DFT results

Q: What does rev-vdW-DF2 give for CHC(O)CHC(O)O on the (111) surface of platinum?
A: The shortest bond from adsorbate C to surface Pt is 2.06 Å, the shortest bond from adsorbate O to surface Pt is 2.12 Å, the C-H bond length within the adsorbate is 1.10 Å, the longest C-C bond length within the adsorbate is 1.51 Å and the longest C-O bond length within the adsorbate is 1.29 Å.